First-principles data

## stepped W(110) surface with a single Nb adatom at a close-packed step
transition-state theory on r²SCAN+rVV10 results
remark: this method missed its lab check on barriers; the slab's magnetism may be an artefact
terrace diffusion hop rate per path at 25 °C: 14 s⁻¹
terrace diffusion hop rate per path at 100 °C: 2300 s⁻¹
terrace diffusion hop rate per path at 250 °C: 820000 s⁻¹
terrace diffusion hop rate per path at 400 °C: 2.1e+07 s⁻¹

## Cr/Au(111) (single adatom, B step, triangular microfacet)
transition-state theory on r²SCAN+rVV10 results
remark: this method missed its lab check on barriers; only a scale, as the barrier is under 3 kT
terrace diffusion hop rate per path at 25 °C: 3.3e+11 s⁻¹
terrace diffusion hop rate per path at 100 °C: 4.8e+11 s⁻¹
terrace diffusion hop rate per path at 250 °C: 7.3e+11 s⁻¹
terrace diffusion hop rate per path at 400 °C: 9.3e+11 s⁻¹

## Mn/Ir(111) (single adatom, B step, triangular microfacet)
transition-state theory on PBEsol with r²SCAN+rVV10's prefactor results
remark: the same calculation in r2SCAN+rVV10 missed its lab check on barriers
terrace diffusion hop rate per path at 25 °C: 9.1e+08 s⁻¹
terrace diffusion hop rate per path at 100 °C: 4.4e+09 s⁻¹
terrace diffusion hop rate per path at 250 °C: 2.7e+10 s⁻¹
terrace diffusion hop rate per path at 400 °C: 7.3e+10 s⁻¹

## isolated Bi adatom on Re(0001) at an A step (square microfacet)
transition-state theory on r²SCAN+rVV10 results
remark: this method missed its lab check on barriers; only a scale, as the barrier is under 3 kT
terrace diffusion hop rate per path at 25 °C: 1.2e+11 s⁻¹
terrace diffusion hop rate per path at 100 °C: 1.7e+11 s⁻¹
terrace diffusion hop rate per path at 250 °C: 2.6e+11 s⁻¹
terrace diffusion hop rate per path at 400 °C: 3.3e+11 s⁻¹

## stepped V(110) surface with a single Cu adatom at a close-packed step
transition-state theory on PBEsol results
remark: the same calculation in r2SCAN+rVV10 missed its lab check on barriers
terrace diffusion hop rate per path at 25 °C: 2.4e+08 s⁻¹
terrace diffusion hop rate per path at 100 °C: 1.4e+09 s⁻¹
terrace diffusion hop rate per path at 250 °C: 1.1e+10 s⁻¹
terrace diffusion hop rate per path at 400 °C: 3.2e+10 s⁻¹

## a single W adatom at a B step (with a triangular microfacet) of Mg(0001)
transition-state theory on r²SCAN+rVV10 results
remark: this method missed its lab check on barriers; the search for paths was incomplete; the adatom is metastable, as it's lower once it enters or rearranges the surface; a saddle lies slightly off the traced path; functionals disagree on its spin; only a scale, as the barrier is under 3 kT
terrace diffusion hop rate per path at 25 °C: 7.1e+10 s⁻¹
terrace diffusion hop rate per path at 100 °C: 1.2e+11 s⁻¹
terrace diffusion hop rate per path at 250 °C: 2.4e+11 s⁻¹
terrace diffusion hop rate per path at 400 °C: 3.4e+11 s⁻¹

## a single Rh adatom at a close-packed step of Nb(110)
transition-state theory on RPBE with PBEsol's prefactor results
remark: the same calculation in r2SCAN+rVV10 missed its lab check on barriers; the slab's magnetism may be an artefact
terrace diffusion hop rate per path at 25 °C: 63000 s⁻¹
terrace diffusion hop rate per path at 100 °C: 1.9e+06 s⁻¹
terrace diffusion hop rate per path at 250 °C: 9.5e+07 s⁻¹
terrace diffusion hop rate per path at 400 °C: 8.2e+08 s⁻¹

## isolated Zn adatom on Hf(0001) at an A step (square microfacet)
transition-state theory on RPBE with PBEsol's prefactor results
remark: the same calculation in r2SCAN+rVV10 missed its lab check on barriers; the slab's magnetism may be an artefact
terrace diffusion hop rate per path at 25 °C: 1.3e+10 s⁻¹
terrace diffusion hop rate per path at 100 °C: 3.6e+10 s⁻¹

## isolated In adatom on Pt(111) at an A step (square microfacet)
transition-state theory on r²SCAN+rVV10 with PBEsol's prefactor results
remark: this method missed its lab check on barriers; the slab's magnetism may be an artefact
terrace diffusion hop rate per path at 25 °C: 1.7e+10 s⁻¹
terrace diffusion hop rate per path at 100 °C: 4e+10 s⁻¹

## Au/Ag(111) (single adatom, B step, triangular microfacet)
transition-state theory on RPBE with r²SCAN+rVV10's prefactor results
remark: the same calculation in r2SCAN+rVV10 missed its lab check on barriers
terrace diffusion hop rate per path at 25 °C: 5.6e+10 s⁻¹

## Cu/Ti(0001) (single adatom, B step, triangular microfacet)
transition-state theory on r²SCAN+rVV10 with PBEsol's prefactor results
remark: this method missed its lab check on barriers
terrace diffusion hop rate per path at 25 °C: 3.8e+10 s⁻¹
terrace diffusion hop rate per path at 100 °C: 8.2e+10 s⁻¹

## a single Pt adatom at a close-packed step of Ta(110)
transition-state theory on PBEsol results
remark: the same calculation in r2SCAN+rVV10 missed its lab check on barriers
terrace diffusion hop rate per path at 25 °C: 2.5 s⁻¹
terrace diffusion hop rate per path at 100 °C: 550 s⁻¹
terrace diffusion hop rate per path at 250 °C: 260000 s⁻¹
terrace diffusion hop rate per path at 400 °C: 7.8e+06 s⁻¹